DFT results

| crystal | symmetry | case | method | remark | result |
|---|---|---|---|---|---|
| inverse perovskite Sr3PbO | - | - | r2SCAN+rVV10 | - | heat of formation -1.70 eV per atom |
| MnNi4Be2Ga | P4/mmm | - | r2SCAN meta-GGA | - | ρ 7.61 g/cm3; formation energy with respect to competing phases 55 meV atom⁻¹; crystal binding energy relative to isolated atoms 4.41 eV per atom; DOS(EF) 0.28 per eV per atom |
| Au2VSb | C2/m | - | r2SCAN+rVV10 | - | cell volume per atom 20.2 Å3/atom |
| TaRu3 | Pm-3m | (111) surface | r2SCAN meta-GGA | - | E_surf 2.50 J/m² |
| PtIn2Te5 | R-3m | - | r2SCAN+rVV10 | - | cell volume per atom 28.1 Å3/atom |
| Mg2WSe5 | P1 | - | r2SCAN+rVV10 | - | cell volume per atom 22.7 Å3/atom |
| YRhGaSb3 | I4/mmm | - | r2SCAN+rVV10 | - | cell volume per atom 23.0 Å3/atom |
| NiSi2O5 | P1 | - | r2SCAN+U | - | ρ 2.88 g/cm3 |
| spinel Ge3N4 | - | - | r2SCAN meta-GGA | - | theoretical Eg (direct) 2.71 eV |
| NaNd2Ir3O11 | Pn-3 | - | r2SCAN meta-GGA | - | heat of formation -1.76 eV per atom |
| AlTa3N6 | Pna21 | - | r2SCAN meta-GGA | - | total magnetic moment per atom 0.00 μ_B/atom |
| Hf3In2Ga | P21 | - | r2SCAN meta-GGA | - | ρ 11.21 g/cm3; formation energy with respect to competing phases 43 meV atom⁻¹; crystal binding energy relative to isolated atoms 4.78 eV per atom; DOS(EF) 0.45 per eV per atom |
| TiTaS6 | P-1 | - | r2SCAN meta-GGA | - | ρ 4.48 g/cm3; formation energy with respect to competing phases 28 meV atom⁻¹; crystal binding energy relative to isolated atoms 4.81 eV per atom |
| MgSO3·5H2O | P-1 | - | r2SCAN+rVV10 | - | modulus of rigidity 14 GPa; Young's modulus E 37 GPa |
| AlGe2N3 | Pca21 | - | r2SCAN meta-GGA | - | heat of formation -0.55 eV per atom |
| Tb2SI2 | R-3m | - | rev-vdW-DF2 | - | cell volume per atom 29.5 Å3/atom |
| V3As2Se3 | C2/m | - | r2SCAN+rVV10 | - | heat of formation -0.72 eV per atom |
| WB4 | P63/mmc | - | r2SCAN meta-GGA | - | ρ 9.13 g/cm3; formation energy with respect to competing phases 8 meV atom⁻¹; crystal binding energy relative to isolated atoms 6.79 eV per atom; DOS(EF) 0.09 per eV per atom |
| Ag4Hg3Sn2Se9 | P1 | - | r2SCAN+rVV10 | - | total magnetic moment per atom 0.00 μ_B/atom |
| Mn4SiSe2 | I4/mmm | - | r2SCAN meta-GGA | - | maximum on-site magnetic moment 3.96 μB; magnetisation μ0M 0.00 T; ferromagnetic stabilization energy relative to the lowest competing magnetic order -344 meV per magnetic atom |
| La12Fe6Sb | Im-3 | - | r2SCAN meta-GGA | the magnetic order is undecided | total magnetic moment per atom 0.00 μ_B/atom |
| Li4Be3O5 | C2 | - | r2SCAN meta-GGA | - | heat of formation -2.39 eV per atom |
| Sr4PbO6 | R-3c | - | HSE06 hybrid DFT | - | theoretical Eg (direct) 3.80 eV; ρ 6.17 g/cm3 |
| AlIrO3 | Pc | - | r2SCAN meta-GGA | - | heat of formation -1.98 eV per atom |
| ordered K0.875Li0.125Si | Pa-3 | - | HSE06 hybrid DFT | - | theoretical electronic band gap 2.30 eV |
| Cu2FeAlO5 | Cmcm | - | r2SCAN+U | - | total magnetic moment per atom 0.00 μ_B/atom |
| HfFe3Co8Ga4 | R-3m | - | r2SCAN meta-GGA | - | modulus of rigidity 93 GPa; Young's modulus E 241 GPa |
| K2NiF4-type Ca2GeO4 | - | - | r2SCAN meta-GGA | - | heat of formation -2.70 eV per atom |
| Nb6Mn6BeSi5 | P-62m | u: 6.5, j: 0.84, double counting: fixed, bands: r2scan, kelvin: 660 | r2SCAN+DMFT at 660 K with U = 6.5 eV, J = 0.84 eV and a fixed double counting | - | minimum of the magnetic-ion character at the VBM and at the CBM (DMFT, 0 if gapless or if the gap is set by a wide band) 0.00 % |
| AgBS2 | I-42d | - | HSE06 hybrid DFT | - | theoretical electronic band gap 3.01 eV |
| GdBiO3 | P2_1/m | - | r2SCAN meta-GGA | - | total magnetic moment per atom 0.00 μ_B/atom |
| CoPd7Ga4 | Pm | - | r2SCAN meta-GGA | - | cell volume per atom 14.4 Å3/atom |